## Co2AgCu2 (space group R-3m), Mg substituting for Ag, 1 in 7
r2SCAN meta-GGA results
remark: doubtful
net μ_spin per cell: 25.75 μ_B